DFT results

ScYF6 in #225 / r²SCAN / volume: 18.4 Å³/atom
ScTm3S6 in #12 / HSE (remark: 4f levels left out) / calculated direct band gap: 2.84 eV